Simulation summary

Formula	Symmetry	System	Functional	Remark	Result	expt.
MgZnCdO3	Cm	-	SevenNet-0 (machine-learned potential)	-	shear modulus (Hill average) 32.94 GPa; Young's modulus (Hill average) 90.02 GPa; highest zone-centre vibration of the computed cell 537.3 cm⁻¹; energy of mixing from MgZn2O3 and MgCd2O3 in the Cm structure -0.193 meV/atom; Poisson's ratio (Hill average) 0.366; longitudinal speed of sound in a polycrystal 5.568 km/s	-
Mg2Hg2STe3	#25	-	PET-MAD-S 1.6 (machine-learned potential)	-	energy of formation -0.70 eV/atom	-
AgCu2Sn	-	(100) film, about 9 Å thick (on the ordered crystal's own axes), with Al for the outermost Sn	DFT-PBE	-	density of states within about 0.2 eV of the Fermi level 0.372 states/eV per atom	-
VReSi4(100) slab	#12	7.7 Å thick film	DFT-PBE	-	density of states within about 0.2 eV of the Fermi level 0.688 states/eV per atom	-
La2Au2SnAs(11-20) slab	#187	7.0 Å thick film	DFT-PBE	-	surface energy 0.81 J/m2	-
Cu2Sb-type MnAlGe(100) slab	-	7.7 Å thick film	DFT-PBEsol	-	surface energy 1.67 J/m2	-
V5B2Si	#69	O_B, 1 in every 8 substituted	DFT-PBEsol	-	density of states within about 0.4 eV of the Fermi level 0.415 states/eV per atom	-
GaN	#186	neutral Vac_Ga, (0001) biaxial strain ε = +4.5%, 36-atom cell, N-rich limit	PET-OMat-S (machine-learned potential)	-	defect formation energy 5.89 eV	-
NiPO3	#12	two-dimensional crystal, 2 ML	PBE+U	not the ground state	ionization energy 7.28 eV	-
CdBiO2Br	#11	-	DFT-PBEsol	-	energy of formation -1.20 eV/atom	-
Cu2InGaO4	#51	Hg_Ga, 1 in every 4 substituted	DFT-PBEsol	doubtful: the moment doesn't fit the electron count, so bands are partly filled on this k-mesh	net spin moment of the cell 0.890 μB; largest spin moment on one atom 0.074 μB	-
Ti2WSi6	C222	Zr substituting for Ti, 1 in 8	DFT-PBE	-	density of states within about 0.4 eV of the Fermi level 0.294 states/eV per atom	-
CaMgF4(010) slab	#65	7.1 Å thick film	DFT-PBE	-	electron affinity 2.50 eV	-
La2Al2I	P63/mmc	(11-20) surface, 4.4 Å film	r2SCAN+SOC	-	density of states within about 0.2 eV of the Fermi level 0.931 states/eV per atom	-
α-quartz SiO2	P3221	(0001) surface, 7.4 Å film	DFT-PBE	-	mean distance to the nearest neighbour 1.601 Å; distance between the film's outermost nuclei 6.688 Å; shortest distance between two atoms 1.532 Å	-
WSTe	P-3m1	sheet, 1 layer	PW91	doubtful: it includes the strain energy of another functional's geometry	energy of formation -0.40 eV/atom	-
HfSnTe4	#74	Cl_Te (next to 2 Hf and 1 Sn), doped with 12.5% chlorine	DFT-PBEsol	-	density of states within about 0.4 eV of the Fermi level 0.403 states/eV per atom	-
CdZnO2(010) slab	#8	8.5 Å thick film	DFT-PBEsol	-	electron affinity 5.14 eV	-
FeNiB2(010) slab	#26	11.7 Å thick film	DFT-PBEsol	-	surface energy 3.08 J/m2	-
2H-InAs(10-10) slab	-	7.4 Å thick film	DFT (LDA)	-	electron affinity 4.22 eV	InAs (cubic, F-43m): electron affinity = 4.9 eV
Li2Mo6P3Cl3	#6	-	PBE+D3(BJ)	doubtful: the gap is so narrow that the bands may be crossed or inverted	theoretical smallest direct gap 0.212 eV	-
SnPtS4	#12	two-dimensional crystal, layer number N = 1	DFT-PBEsol	-	electron affinity 4.99 eV	-
Al5PAs4	#82	-	SevenNet-0 (machine-learned potential)	-	bulk modulus 75 GPa	-
HfVO4	#65	neutral Va_O (next to 2 Hf and 1 V), 24-atom supercell	DFT-PBE	-	density of states within about 0.4 eV of the Fermi level 0.482 states/eV per atom; spin polarisation near the Fermi level 99.44 %; net spin moment of the cell 6 μB	-